Formula & Space group & System & Method & Remark & Result \\
\hline
CuAl2-type NiTa2 & - & - & r²SCAN+rVV10 & - & density of states N(E) averaged over approximately EF ± 0.4 eV 0.833 states/eV per atom \\
Cd3MgS2Se2 & Amm2, No. 38 & neutral S vacancy (next to 4 Cd), 32-atom host supercell, chemical potentials taken from the elemental phases & DFT-HSE06 & - & formation energy E_f 2.93 eV \\
CrSrBaO4 & P2_1/m, No. 11 & - & HISS & - & CBM effective mass 1.03 m_0 \\
Fr2PtI6 & - & (111) film, about 13 Å thick (on the ordered crystal's own axes) & mBEEF & - & CBM depth below vacuum 4.69 eV \\
LaAs5 & P21/m & neutral As vacancy (3-fold site), 36-atom cell & DFT-PBEsol & doubtful: a label or description may not fit the structure that was computed & density of states N(E) averaged over approximately EF ± 0.4 eV 0.220 states/eV per atom \\
In2GeTe & I-42d, No. 122 & - & PET-OMat-S+D3(BJ) (machine-learned potential) & - & enthalpy of formation -0.10 eV per atom \\
Al6P2As3Sb & Pmm2, No. 25 & - & DFT-r2SCAN & doubtful & CBM effective mass 0.32 m_0 \\
ZnSnSbBi & - & (11-20) film, about 9 Å thick (on the ordered crystal's own axes), with P for the outermost Bi & DFT-r2SCAN & - & CBM depth below vacuum 4.48 eV \\
Fr2Se3(110) & Cmc2_1, No. 36 & 19.5-Å-thick slab & DFT-HSE06 & - & nearest-neighbor distance averaged over all atoms 2.874 angstrom; slab thickness between the outermost nuclei 18.95 angstrom; shortest interatomic distance d_min 2.351 angstrom \\
CaRuO3 (calcium ruthenium trioxide) & R-3c, No. 167 & (11-20) surface, 11.0-Å-thick slab & DFT-PBEsol & - & γ_surf 1.23 J m-2 \\
Pt5S4Se3Te3 & P1, No. 1 & Cl at the S position (site 4 of 4), substitution level 1/8 & rVV10 & - & density of states N(E) averaged over approximately EF ± 0.4 eV 0.325 states/eV per atom \\
RhPdSe3 & R-3, No. 148 & Nb at the Rh position, substitution level 1/6 & optB88-vdW & doubtful: it includes the strain energy of another functional's geometry & substitution energy E_sub -0.66 eV \\
Na2H4NiSe2O10 & P-1, No. 2 & Cl at the O position (site 4 of 5), substitution level 1/20 & DFT-r2SCAN & - & substitution energy E_sub 1.67 eV \\
MnBa3N3(0001) & P6_3/m, No. 176 & 10.9-Å-thick slab & DFT-PBEsol & - & density of states N(E) averaged over approximately EF ± 0.2 eV 0.484 states/eV per atom; spin polarization around the Fermi energy 71.59 %; largest atomic spin magnetic moment 0.925 μB \\
Au3Y2Ca2 & R-3m, No. 166 & - & DFT-PBEsol & - & volume 25.4 Å3/atom \\
VTiZr2S8 & P2/m, No. 10 & - & HSE06+D3(BJ) & - & density of states N(E) averaged over approximately EF ± 0.4 eV 0.043 states/eV per atom; spin polarization around the Fermi energy 64.48 %; largest atomic spin magnetic moment 1.062 μB \\
Cs2InCl5 & I4mm & neutral Cl vacancy (5-fold site), 32-atom cell, from the pure elements & DFT-r2SCAN & - & formation energy E_f 2.93 eV \\
AlCu2Ti & Fm-3m, No. 225 & In at the Al position, substitution level 1/8 & r²SCAN-L & doubtful: it includes the strain energy of another functional's geometry & substitution energy E_sub 0.81 eV \\
Zn2Cd2STe3 & Pm, No. 6 & In at the Zn position (next to 4 Te), substitution level 1/8 & r²SCAN+SOC & doubtful: it includes the strain energy of another functional's geometry & substitution energy E_sub 1.07 eV \\
Sr2H2BrI & P4mm, No. 99 & Se at the I position, substitution level 1/8 & DFT-r2SCAN & - & cell parameter a 4.254 angstrom; unit cell dimension c 8.012 angstrom; average bond length at the dopant site (18 nearest neighbors) 3.772 angstrom; relative change in mean atomic volume -0.659 % \\
Mn3B2 & P4/mbm, No. 127 & - & DFT-PBEsol & - & magnetic moment per atom 0.75 Bohr magnetons per atom \\
IrYSi3(100) & I4mm, No. 107 & 8.3-Å-thick slab & r²SCAN+SOC & - & WF 4.28 eV \\
AgBa2O6I & R-3, No. 148 & Te at the I position, substitution level 1/4 & DFT-HSE06 & doubtful: it includes the strain energy of another functional's geometry & substitution energy E_sub -1.29 eV \\
InP (indium(III) phosphide) & - & (100) thin film, ca. 14 Å thick, outermost phosphorus exchanged for antimony & HISS & - & calculated Eg 0.97 eV \\